Crystal & Space group & Method & Result \\
\hline
Sr$_{3}$Pb$_{2}$SnSe$_{6}$ & C2/m & r2SCAN+rVV10 & occupation n_6s per Pb atom 2.0; DOS-weighted average of E − E$_{VBM}$ over occupied Pb 6s states -7.22 eV; occupation n_6p per Pb atom 1.6; occupation n_5s per Sn atom 1.9; DOS-weighted average of E − E$_{VBM}$ over occupied Sn 5s states -5.32 eV; occupation n_5p per Sn atom 1.6 \\
CaZn(SO4)2 & P-3 & DFT-r2SCAN & occupation n_3d per Zn atom 10; DOS-weighted average of E − E$_{VBM}$ over occupied Zn 3d states -3.73 eV; occupation n_3p per S atom 1.2; DOS-weighted average of E − E$_{VBM}$ over occupied S 3p states -6.08 eV; occupation n_2p per O atom 5.0; DOS-weighted average of E − E$_{VBM}$ over occupied O 2p states -2.89 eV \\
La3Co4Sn13 & Pm-3n & DFT-r2SCAN & occupation n_5s per Sn atom 1.5; tin 5s band centre (filled states only, Fermi level at zero) -7.21 eV; occupation n_5p per Sn atom 2.5; tin 5p band centre (filled states only, Fermi level at zero) -3.12 eV \\
K3CeAc2Se6 & C2/m & r2SCAN+rVV10 & occupation n_5f per Ac atom 0.4; DOS-weighted average of E − E$_{VBM}$ over occupied Ac 5f states -2.25 eV; occupation n_4p per Se atom 4.8; DOS-weighted average of E − E$_{VBM}$ over occupied Se 4p states -2.47 eV \\
Bi$_{2}$O$_{2}$Se & C2/c & r2SCAN+rVV10 & occupation n_6s per Bi atom 1.8; DOS-weighted average of E − E$_{VBM}$ over occupied Bi 6s states -9.14 eV; occupation n_6p per Bi atom 1.6; DOS-weighted average of E − E$_{VBM}$ over occupied Bi 6p states -3.68 eV; occupation n_2p per O atom 5.0; DOS-weighted average of E − E$_{VBM}$ over occupied O 2p states -3.12 eV \\
Zr$_{2}$Ni$_{4}$AlSb & P-3m1 & DFT-r2SCAN & occupation n_4d per Zr atom 3.1; zirconium 4d band centre (filled states only, Fermi level at zero) -2.50 eV; occupation n_3d per Ni atom 8.9; nickel 3d band centre (filled states only, Fermi level at zero) -2.13 eV; occupation n_3p per Al atom 2.5; aluminum 3p band centre (filled states only, Fermi level at zero) -2.96 eV \\
ScZr$_{2}$N$_{3}$ & Immm & DFT-r2SCAN & occupation n_3d per Sc atom 1.5; scandium 3d band centre (filled states only, Fermi level at zero) -4.14 eV; occupation n_4d per Zr atom 2.4; zirconium 4d band centre (filled states only, Fermi level at zero) -4.31 eV; occupation n_2p per N atom 4.2; nitrogen 2p band centre (filled states only, Fermi level at zero) -4.94 eV \\
Co$_{4}$Ni$_{7}$Pt & P-1 & DFT-r2SCAN & occupation n_3d per Co atom 7.7; cobalt 3d band centre (filled states only, Fermi level at zero) -2.95 eV; occupation n_3d per Ni atom 8.8; nickel 3d band centre (filled states only, Fermi level at zero) -2.32 eV; occupation n_5d per Pt atom 9.0; platinum 5d band centre (filled states only, Fermi level at zero) -4.35 eV \\
CuGa$_{12}$Al$_{6}$ & R-3 & DFT-r2SCAN & occupation n_3p per Al atom 2.0; aluminum 3p band centre (filled states only, Fermi level at zero) -4.34 eV \\
C$_{18}$H$_{17}$ClO$_{2}$S & P-1 & r2SCAN+rVV10 & occupation n_2p per C atom 2.8; DOS-weighted average of E − E$_{VBM}$ over occupied C 2p states -5.03 eV; occupation n_1s per H atom 0.7; DOS-weighted average of E − E$_{VBM}$ over occupied H 1s states -5.40 eV; occupation n_2p per O atom 4.5; DOS-weighted average of E − E$_{VBM}$ over occupied O 2p states -4.34 eV \\
Ca$_{2}$PtB$_{10}$ & Pbam & DFT-r2SCAN & occupation n_5d per Pt atom 8.5; platinum 5d band centre (filled states only, Fermi level at zero) -4.79 eV; occupation n_2p per B atom 2.6; boron 2p band centre (filled states only, Fermi level at zero) -4.84 eV \\
CsRbSeS & P3m1 & r2SCAN+rVV10 & occupation n_5p per Cs atom 6.0; DOS-weighted average of E − E$_{VBM}$ over occupied Cs 5p states -8.48 eV; occupation n_4p per Rb atom 6.0; DOS-weighted average of E − E$_{VBM}$ over occupied Rb 4p states -10.85 eV; occupation n_4p per Se atom 4.8; DOS-weighted average of E − E$_{VBM}$ over occupied Se 4p states -1.67 eV \\
K2SrF6 & P-1 & DFT-r2SCAN & occupation n_3p per K atom 6.0; DOS-weighted average of E − E$_{VBM}$ over occupied K 3p states -9.44 eV; occupation n_2p per F atom 5.5; DOS-weighted average of E − E$_{VBM}$ over occupied F 2p states -1.10 eV \\
Fr2PdBr6 & Fm-3m & r2SCAN+rVV10 & occupation n_4d per Pd atom 8.5; DOS-weighted average of E − E$_{VBM}$ over occupied Pd 4d states -3.40 eV; occupation n_4p per Br atom 5.4; DOS-weighted average of E − E$_{VBM}$ over occupied Br 4p states -1.32 eV \\
Sr$_{2}$GaGe$_{6}$ & C2/m & DFT-r2SCAN & occupation n_4s per Ga atom 1.2; gallium 4s band centre (filled states only, Fermi level at zero) -6.87 eV; occupation n_4p per Ga atom 2.2; gallium 4p band centre (filled states only, Fermi level at zero) -4.00 eV; occupation n_4s per Ge atom 1.4; germanium 4s band centre (filled states only, Fermi level at zero) -8.50 eV \\
Sr$_{12}$Au$_{5}$N$_{2}$ & C2/m & DFT-r2SCAN & occupation n_5d per Au atom 9.9; gold 5d band centre (filled states only, Fermi level at zero) -4.90 eV; occupation n_2p per N atom 4.9; nitrogen 2p band centre (filled states only, Fermi level at zero) -2.24 eV \\
RbBaGaF$_{6}$ & P-31c & DFT-r2SCAN & occupation n_4p per Ga atom 0.6; DOS-weighted average of E − E$_{VBM}$ over occupied Ga 4p states -2.56 eV; occupation n_2p per F atom 5.7; DOS-weighted average of E − E$_{VBM}$ over occupied F 2p states -1.13 eV \\
BaSrCl$_{4}$ & R-3m & r2SCAN+rVV10 & occupation n_5p per Ba atom 6.0; DOS-weighted average of E − E$_{VBM}$ over occupied Ba 5p states -10.37 eV; occupation n_3p per Cl atom 5.8; DOS-weighted average of E − E$_{VBM}$ over occupied Cl 3p states -1.17 eV \\
monoclinic RbMo2O2F9 & P2/c, monoclinic & r2SCAN+rVV10 & occupation n_2p per F atom 5.5; DOS-weighted average of E − E$_{VBM}$ over occupied F 2p states -1.82 eV \\
LiB$_{13}$C$_{2}$ & Imma & DFT-r2SCAN & occupation n_2p per B atom 2.3; occupation n_2p per C atom 3.5; DOS-weighted average of E − E$_{VBM}$ over occupied C 2p states -4.37 eV \\
LaHfB$_{4}$ & P6/mmm & DFT-r2SCAN & occupation n_2p per B atom 2.4; boron 2p band centre (filled states only, Fermi level at zero) -3.67 eV \\
MoRh2Zn2 & Cmmm & DFT-r2SCAN & occupation n_4d per Mo atom 5.1; molybdenum 4d band centre (filled states only, Fermi level at zero) -2.82 eV; occupation n_4d per Rh atom 8.4; rhodium 4d band centre (filled states only, Fermi level at zero) -2.81 eV; occupation n_3d per Zn atom 10; zinc 3d band centre (filled states only, Fermi level at zero) -7.31 eV \\
Ba$_{2}$Pd$_{2}$In & C2/c & DFT-r2SCAN & occupation n_5p per In atom 2.6; indium 5p band centre (filled states only, Fermi level at zero) -1.81 eV \\
InGaUCl$_{6}$ & P-31c & r2SCAN+U & occupation n_5s per In atom 1.9; DOS-weighted average of E − E$_{VBM}$ over occupied In 5s states -2.41 eV; occupation n_5p per In atom 0.6; occupation n_4s per Ga atom 2.0; DOS-weighted average of E − E$_{VBM}$ over occupied Ga 4s states -3.03 eV; occupation n_4p per Ga atom 0.8 \\
Sr$_{2}$LaMg$_{9}$ & R-3m & DFT-r2SCAN & occupation n_5d per La atom 2.8; lanthanum 5d band centre (filled states only, Fermi level at zero) -1.15 eV; occupation n_4f per La atom 0.1; lanthanum 4f band centre (filled states only, Fermi level at zero) -0.71 eV \\
SnTe$_{2}$S$_{6}$ & C2/m & r2SCAN+rVV10 & occupation n_3p per S atom 4.5; DOS-weighted average of E − E$_{VBM}$ over occupied S 3p states -2.74 eV \\
Rb2Mg2BiAs & P4mm & r2SCAN+rVV10 & occupation n_4p per Rb atom 6.0; DOS-weighted average of E − E$_{VBM}$ over occupied Rb 4p states -12.15 eV; occupation n_6s per Bi atom 1.8; DOS-weighted average of E − E$_{VBM}$ over occupied Bi 6s states -9.99 eV; occupation n_6p per Bi atom 4.9; DOS-weighted average of E − E$_{VBM}$ over occupied Bi 6p states -1.43 eV \\
LaMoBO$_{6}$ & P2$_{1}$/c & DFT-r2SCAN & occupation n_5d per La atom 1.0; DOS-weighted average of E − E$_{VBM}$ over occupied La 5d states -2.66 eV; occupation n_4f per La atom 0.2; DOS-weighted average of E − E$_{VBM}$ over occupied La 4f states -1.65 eV; occupation n_4d per Mo atom 3.4; DOS-weighted average of E − E$_{VBM}$ over occupied Mo 4d states -3.59 eV \\
monoclinic C26H39Cl2DyN2O4 & #5 & r2SCAN+rVV10 & occupation n_2p per N atom 3.7; DOS-weighted average of E − E$_{VBM}$ over occupied N 2p states -3.81 eV; occupation n_1s per H atom 0.7; DOS-weighted average of E − E$_{VBM}$ over occupied H 1s states -5.31 eV; occupation n_5d per Dy atom 1.4; DOS-weighted average of E − E$_{VBM}$ over occupied Dy 5d states -2.20 eV \\
Ta$_{3}$B$_{4}$ & Immm & DFT-r2SCAN & occupation n_5d per Ta atom 4.0; tantalum 5d band centre (filled states only, Fermi level at zero) -4.14 eV; occupation n_2p per B atom 2.5; boron 2p band centre (filled states only, Fermi level at zero) -5.87 eV \\
YPt$_{2}$Ge$_{2}$ & P4/nmm & DFT-r2SCAN & occupation n_4p per Ge atom 2.9; germanium 4p band centre (filled states only, Fermi level at zero) -4.23 eV \\
Eu$_{3}$Ta$_{2}$N$_{6}$ & I4/mmm & DFT-r2SCAN & occupation n_5d per Eu atom 1.2; europium 5d band centre (filled states only, Fermi level at zero) -3.02 eV; occupation n_4f per Eu atom 6.5; europium 4f band centre (filled states only, Fermi level at zero) -0.60 eV; occupation n_5d per Ta atom 2.7; tantalum 5d band centre (filled states only, Fermi level at zero) -3.97 eV \\